Simulation summary

* reaction SiH4* → SiH3* + H* on Si-terminated IrSi(011) (axes b < a < c) precovered with 4.4 PF3 per nm², surface cell area 1.57 nm²: harmonic transition-state theory on rev-vdW-DF2 (remark: this method missed its lab check on clean surfaces' barriers; an adsorbed state may be short-lived; the saddle is mainly another motion than the bond's breaking) 300 °C reverse rate constant per site at unit coverages, log10(k/s⁻¹) 6.5
* a-In–Ga–Zn–O with cation ratio In:Ga:Zn = 2:1:3, O atom (bonded to 1 In, 1 Ga and 1 Zn; 3.02 Å from the defect) at an O vacancy (charge 0; the missing O was bonded to 2 In and 2 Zn; nearest metals In at 1.3 Å, Zn at 2.1 Å, In at 2.4 Å, Zn at 3.1 Å and Zn at 3.1 Å): HSE06 on r2SCAN geometries (remark: such values missed their lab check; a learned potential made the glass) NQCC C_Q for ¹⁷O 5.31 MHz
* initially bare TiN(100), then modified (N replaced by O: 5.6 per nm²), recoil ejection of Ti from the surface, kick along the outward normal to the Ti atom, which has 3 Ti-N and 2 Ti-O bonds to the surface and lies 0.27 Å below the highest atom, 0.71 nm² cell at 0 K, one trajectory after a recoil of 7.839 eV: r2SCAN molecular dynamics max. Ti restoring force 3.39 eV/Å, vertical distance risen by Ti at the point of strongest force 1.41 Å, polar angle of the outgoing velocity as the Ti comes free 30 °, in-plane Ek of the Ti recoil as it escapes the surface 0.16 eV, kinetic energy Ek of the slab as the titanium atom comes free of the surface 0.59 eV, maximum atomic displacement in the slab as the Ti atom clears the surface 0.21 Å
* a-In-Zn-O (cation ratio In:Zn = 1:5), O atom (bonded to 4 Zn; 2.67 Å from the defect) at interstitial H (charge -1; as H on metal; nearest metals Zn at 1.7 Å, Zn at 1.7 Å, Zn at 1.7 Å, Zn at 3.3 Å and Zn at 3.4 Å): r2SCAN (remark: not checked against measurements; a learned potential made the glass; usually not the lowest form at this charge; without the cell's charged background, about 0.2 eV higher per unit of positive charge; with the core hole its sign may differ) initial-state O 1s core-level shift (CLS) from the mean O binding energy in the defect-free film -0.02 eV, O 1s binding energy shift in the initial-state approximation, relative to the same atom without the defect -0.01 eV
* alpha-quartz SiO2 in P3221, Zr on Si's site next to interstitial K, charge 0, spin 1/2, about C1 symmetry, nucleus: Zr with 4 O at 1.98 to 2.03 Å, part of the defect and with the most spin: r2SCAN on HSE06 geometries (remark: not checked against measurements; this charge is never the stable one) quadrupolar coupling constant of ⁹¹Zr -63.9 MHz
* step SiH3CH3* → SiH2CH3* + H* on Cp-precovered NiSi(111) (Ni/Si termination, 1.9 Cp nm⁻²), surface cell area 1.54 nm²: RPBE//rev-vdW-DF2 (remark: any barrier to entering the layer is left out) apparent activation energy relative to the gas-phase reactant 0.43 eV
* m-HfO2, substitutional calcium impurity at the hafnium site complexed with copper at an interstitial site, charge +1, atom: Ca with 7 O at 2.20 to 2.38 Å and 1 Cu at 2.56 Å, part of the defect: r2SCAN ground-state Bader charge of Ca 1.53 e
* gaseous Cr(CO)4(PF3), name: tetracarbonyl(trifluorophosphine)chromium: ωB97M-V without VV10//ωB97X-D3(BJ) (remark: not checked against measurements) average static electronic dipole polarizability 17.9 Å3
* Sb substituting for Si at the metastable form of the coincidence interface of tetragonal MoSi2(110) with O-terminated α-quartz SiO2(0001), one solute atom per 1.59 nm², matched at 9:7 surface cells, rotated by 19°, SiO2 strained by 4.4% and 4%: r2SCAN (remark: this method missed its lab check; an idealized interface, with no sites tried inside the SiO2; the partner has distorted; the clean interface may be only metastable; the host has moments that may be an artifact; the conductor would break within itself first; the fracture surfaces are metastable; the bare oxygen-rich face may have a lower form) Rice-Wang change in work of separation per solute atom, solute on the MoSi2 fracture surface (negative if embrittling) -1.62 eV, solute-induced change in the work of separation per unit area, with the solute left on the MoSi2 fracture surface -0.16 J/m²
* bare Mo(110), one impact of a neutral 75 eV Ar atom, incident along the normal, on a line that passes 0.87 Å from Mo at the top and 0.84 Å from Mo 2.1 Å below the top, slab at 0 K: RPBE on r2SCAN geometries (remark: not checked against measurements; not converged with the k-mesh; one trajectory, not a mean) net energy change of the relaxed slab plus any departed species at rest, relative to the pristine slab and the free projectile 7.50 eV
* bare zinc-blende ZnS(110), C atom (bonded to H, N and C; one of 2 alike) of intact adsorbed pyridine, θ = 0.82 nm⁻²: r2SCAN on r2SCAN+rVV10 geometries Bader charge on C in the ground state 0.47 e
* PdSi in Pnma, free-standing 0.86 nm thick (010) film, 5 atomic layers, 300 K, current along [001]: PBEsol on rescaled r2SCAN geometries (remark: not checked against measurements) ballistic conductance normalised to width 4.10 G₀/nm, ballistic conductance per unit cross-sectional area 0.370 ×10¹⁵ S/m², ballistic conductance per unit area relative to bulk 0.799, conductivity ratio σ/σ_bulk assuming equal, constant relaxation times 0.429
* alpha-Al2O3 in R-3c, S on O's site, charge +1, spin 1/2, about C2 symmetry, nucleus: S with 4 Al at 2.13 to 2.28 Å, part of the defect and with the most spin: HSE06 (remark: this charge is never the stable one; the isotropic part lacks core polarization) isotropic component of the sulfur-33 hyperfine interaction 25.4 MHz, dipolar part T of the ³³S hyperfine tensor (A∥ = A_iso + 2T) 72.5 MHz
* a-In-Zn-O (cation ratio In:Zn = 5:1), In atom (bonded to 6 O; 3.91 Å from the defect) at an O vacancy holding one H (charge -1; as H on metal; the missing O was bonded to 3 In; nearest metals In at 1.8 Å, In at 2.1 Å, In at 2.4 Å, In at 3.4 Å and In at 3.6 Å): HSE06 on r2SCAN geometries (remark: such values missed their lab check, which had only other elements; a learned potential made the glass; it may ionize in a larger cell; metals trap two of the electrons, and in HSE06 such forms are almost never as stable as charge +1; the sign means little, as η is near 1) indium-115 quadrupolar coupling C_Q -161 MHz
* monoclinic ZrO2 in P21/c, C on O's site next to La on Zr's site, in its lowest form at each charge: r2SCAN (remark: not checked against measurements) relaxation volume for q = -1, EF at the VBM 17.4 Å3, defect relaxation volume in charge state -1 at EF = E_CBM 17.2 Å3, dE_f/dε_∥ ((001) biaxial strain, tension positive, charge state -1, EF = E_VBM) -279 meV/%, slope of defect formation energy vs. tensile strain, uniaxial stress along [100], charge -1, Fermi level at the valence band edge -68 meV/%
* an extra Rh atom in amorphous Ta2O5, charge +2, Fermi level at mid-gap, mean over cells' lowest sites: DD-PBE0 on r2SCAN geometries (remark: not checked against measurements; a learned potential made the glass) solution energy with a gas-phase Rh atom as reference -3.94 eV
* a-Ga-Zn-O (cation ratio Ga:Zn = 5:1), Ga atom (neighbours O at 1.83, 1.84, 1.84 and 1.92 Å; nearest metal Ga at 2.81 Å; 3.63 Å from the defect) at interstitial H (charge +1; as a hydroxyl; nearest metals Ga at 2.3 Å, Ga at 2.4 Å, Ga at 2.7 Å, Ga at 2.9 Å and Ga at 3.0 Å): r2SCAN (remark: not checked against measurements; a learned potential made the glass; without the cell's charged background, about 0.2 eV higher per unit of positive charge; with the core hole its sign may differ) initial-state Ga 1s core-level shift (CLS) from the mean Ga binding energy in the defect-free film -0.22 eV, Ga 1s binding energy shift in the initial-state approximation, relative to the same atom without the defect -0.47 eV
* amorphous In-Ga oxide (In:Ga = 1:1), In atom (bonded to 6 O; 2.97 Å from the defect) at interstitial H (charge -1; as H on metal; nearest metals Ga at 1.8 Å, In at 1.9 Å, In at 3.0 Å, In at 3.6 Å and In at 3.7 Å): LAK on r2SCAN geometries (remark: such values missed their lab check, which had only other elements; a learned potential made the glass; usually not the lowest form at this charge; includes a lasting rearrangement of the glass) indium-115 quadrupolar coupling C_Q 246 MHz
* antipolar orthorhombic (Pbca) HfO2 with Y on 6.25% of the cation sites and compensating vacancies on 1.56% of the O sites, clamped to the polar phase's (001) plane at +3% biaxial strain, in its own lowest orientation, one quasi-random Hf30Y2O63 cell: r2SCAN (remark: not checked against measurements) smallest pseudocubic lattice constant 4.924 Å, pseudocubic lattice parameter bpc, with apc ≤ bpc ≤ cpc 5.197 Å, largest of the three pseudocubic cell lengths 5.419 Å
* bare β-Ga2O3(010), C atom (bonded to 2 H, O and C) of intact adsorbed EtOH, coverage 0.73 per nm²: r2SCAN on r2SCAN+rVV10 geometries (remark: the surface is metastable, as it has a lower form) Bader charge on C in the ground state 0.52 e, net Bader charge of the core-ionized carbon atom, core-hole charge included -0.58 e, increase in the adsorbate's Bader electron population with the core hole (an overestimate of the charge transfer) 0.15
* O-site N near the a-HfO2/a-InGaZn4O7 interface, at a depth of 2.7 Å in amorphous InGaZn4O7 from interface 1: HSE06 (remark: one site in one model; one charge is only metastable; the glass itself may hold the carrier; includes a wider rearrangement of the stack; an unsure charge correction; its depth differs with its charge; this method missed its lab check) (+3/+2) charge transition level above the a-InGaZn4O7 VBM 2.78 eV
* reaction Ta((CH3)3CN)(N(CH3)2)3(NH3)* → Ta((CH3)3CN)(N(CH3)2)3* + NH3* on N-terminated ε-TaN(10-11): harmonic transition-state theory on rev-vdW-DF2 (remark: this method missed its lab check on barriers; a pose with a barely broken bond is lower) lg(k_fwd/s⁻¹) at 200 °C 10.4, lg(k_fwd/s⁻¹) at 300 °C 11.0, lg(k_fwd/s⁻¹) at 400 °C 11.4
* substitutional Ir atom in the top layer of Pd(100): rev-vdW-DF2 perpendicular height of iridium measured from the outermost atoms of the clean surface -0.21 Å, Ir offset from the lattice site 0.21 Å, Ir–Pd NN distance 2.63 Å, Bader effective charge of Ir -0.02 e, maximum displacement of the host atoms 0.13 Å
* N on O's site in a stack of amorphous HfO2 between Pt(111) electrodes, 8.9 Å from the electrode's outer plane at interface 1, in the amorphous HfO2, at a site bonded to 4 Hf, 9.9×10¹³ per cm²: LAK (remark: one site in one model; includes a wider rearrangement of the stack; includes a false magnetism of the electrode; not checked against measurements) defect formation energy at the electrode Fermi level, referenced to N2 and O2 molecules 4.79 eV